Simulation summary

At the r2SCAN level, a Zn atom (bonded to 4 O; 2.52 Å from the defect) at interstitial H (charge +1; as a hydroxyl; nearest metals Zn at 2.4 Å, Zn at 2.5 Å, In at 2.6 Å, In at 2.9 Å and Zn at 2.9 Å) in indium zinc oxide (amorphous, 1 In per 3 Zn) (remark: not checked against measurements; a learned potential made the glass; includes a lasting rearrangement of the glass; without the cell's charged background, about 0.2 eV higher per unit of positive charge; with the core hole its sign may differ) shows a Zn 1s binding energy shift without final-state effects, relative to the Zn average in the defect-free film of -0.09 eV and an initial-state contribution to the Zn 1s binding energy shift, referenced to the same atom with no defect present of 0.22 eV. At the r2SCAN level, a Zn atom (bonded to 4 O; 3.45 Å from the defect) at interstitial H (charge +1; as a hydroxyl; nearest metals Zn at 2.5 Å, Zn at 2.5 Å, Zn at 2.6 Å, In at 2.7 Å and In at 3.2 Å) in a-InGaZnO (In:Ga:Zn = 2:1:3) (remark: not checked against measurements; a learned potential made the glass; includes a lasting rearrangement of the glass; without the cell's charged background, about 0.2 eV higher per unit of positive charge; with the core hole its sign may differ) shows a Zn 1s binding energy shift without final-state effects, relative to the Zn average in the defect-free film of 0.99 eV and an initial-state contribution to the Zn 1s binding energy shift, referenced to the same atom with no defect present of 0.13 eV. At the r2SCAN level, a Zn atom (bonded to 4 O and 1 H; to 4 O without the defect; 1.78 Å from the defect) at an O vacancy holding one H (charge +1; as H on metal; the missing O was bonded to 1 Ga and 3 Zn; nearest metals Zn at 1.9 Å, Ga at 2.0 Å, Zn at 2.0 Å, Zn at 2.4 Å and Zn at 3.1 Å) in gallium zinc oxide (amorphous, 1 Ga per 5 Zn) (remark: not checked against measurements; a learned potential made the glass; without the cell's charged background, about 0.2 eV higher per unit of positive charge; with the core hole its sign may differ) shows a Zn 1s binding energy shift without final-state effects, relative to the Zn average in the defect-free film of -0.20 eV and an initial-state contribution to the Zn 1s binding energy shift, referenced to the same atom with no defect present of -0.17 eV. At the r2SCAN level, a Zn atom (bonded to 4 O; 3.13 Å from the defect) at an O vacancy holding one H (charge -1; as H on metal; the missing O was bonded to 4 Zn; nearest metals Zn at 1.9 Å, Zn at 1.9 Å, Zn at 2.0 Å, Zn at 2.5 Å and In at 3.0 Å) in indium zinc oxide (amorphous, 1 In per 5 Zn) (remark: not checked against measurements; a learned potential made the glass; it may ionize in a larger cell; metals trap two of the electrons, and in HSE06 such forms are almost never as stable as charge +1; without the cell's charged background, about 0.2 eV higher per unit of positive charge; with the core hole its sign may differ) shows a Zn 1s binding energy shift without final-state effects, relative to the Zn average in the defect-free film of 0.07 eV and an initial-state contribution to the Zn 1s binding energy shift, referenced to the same atom with no defect present of -0.06 eV. According to r2SCAN, a Zn atom (bonded to 4 O; 3.23 Å from the defect) at an O vacancy (charge +2; the missing O was bonded to 1 Ga and 2 Zn; nearest metals Zn at 2.0 Å, Ga at 2.0 Å, Zn at 2.2 Å, Ga at 3.2 Å and Zn at 3.2 Å) in gallium zinc oxide (amorphous, 1 Ga per 2 Zn) (remark: not checked against measurements; a learned potential made the glass; includes a lasting rearrangement of the glass; without the cell's charged background, about 0.2 eV higher per unit of positive charge; with the core hole its sign may differ) has a Zn 1s binding energy shift without final-state effects, relative to the Zn average in the defect-free film of -0.58 eV and an initial-state contribution to the Zn 1s binding energy shift, referenced to the same atom with no defect present of -0.13 eV. At the r2SCAN level, a Zn atom (bonded to 4 O; 3.26 Å from the defect) at interstitial H (charge -1; as H on metal; nearest metals Zn at 1.7 Å, Ga at 1.9 Å, Zn at 2.1 Å, Ga at 2.4 Å and Zn at 2.9 Å) in a-InGaZnO (In:Ga:Zn = 1:3:6) (remark: not checked against measurements; a learned potential made the glass; usually not the lowest form at this charge; without the cell's charged background, about 0.2 eV higher per unit of positive charge; with the core hole its sign may differ) shows a Zn 1s binding energy shift without final-state effects, relative to the Zn average in the defect-free film of -0.24 eV and an initial-state contribution to the Zn 1s binding energy shift, referenced to the same atom with no defect present of 0.02 eV. According to r2SCAN, a Zn atom (bonded to 4 O; to 5 O without the defect; 3.70 Å from the defect) at an O vacancy with one H 3.3 Å away (charge -1; as H on metal; the missing O was bonded to 3 In and 1 Zn; the metals nearest to the vacant site are In at 1.7 Å, In at 2.1 Å, In at 2.5 Å, In at 2.7 Å and Zn at 3.7 Å) in a-InGaZnO (In:Ga:Zn = 3:1:2) (remark: not checked against measurements; a learned potential made the glass; it may ionize in a larger cell; metals trap two of the electrons, and in HSE06 such forms are almost never as stable as charge +1; without the cell's charged background, about 0.2 eV higher per unit of positive charge; with the core hole its sign may differ) has a Zn 1s binding energy shift without final-state effects, relative to the Zn average in the defect-free film of -0.18 eV and an initial-state contribution to the Zn 1s binding energy shift, referenced to the same atom with no defect present of 0.02 eV. At the r2SCAN level, a Zn atom (neighbours O at 1.89, 1.94, 1.97 and 2.09 Å; nearest metal Zn at 2.90 Å; 3.49 Å from the defect) at an O vacancy (charge +2; the missing O was bonded to 1 Ga and 3 Zn; nearest metals Ga at 2.1 Å, Zn at 2.7 Å, Zn at 2.8 Å, Zn at 2.9 Å and Ga at 3.2 Å) in amorphous Ga-Zn oxide (Ga:Zn = 1:1) (remark: not checked against measurements; a learned potential made the glass; includes a lasting rearrangement of the glass; without the cell's charged background, about 0.2 eV higher per unit of positive charge; with the core hole its sign may differ) shows a Zn 1s binding energy shift without final-state effects, relative to the Zn average in the defect-free film of -0.17 eV and an initial-state contribution to the Zn 1s binding energy shift, referenced to the same atom with no defect present of 0.45 eV. According to r2SCAN, a Zn atom (bonded to 4 O; 2.37 Å from the defect) at an O vacancy (charge +2; the missing O was bonded to 2 In and 2 Zn; nearest metals In at 2.1 Å, Zn at 2.4 Å, In at 2.5 Å, Zn at 2.7 Å and Zn at 2.9 Å) in amorphous In-Ga-Zn oxide (In:Ga:Zn = 5:1:3) (remark: not checked against measurements; a learned potential made the glass; includes a lasting rearrangement of the glass; without the cell's charged background, about 0.2 eV higher per unit of positive charge; with the core hole its sign may differ) has a Zn 1s binding energy shift without final-state effects, relative to the Zn average in the defect-free film of -0.11 eV and an initial-state contribution to the Zn 1s binding energy shift, referenced to the same atom with no defect present of 0.14 eV.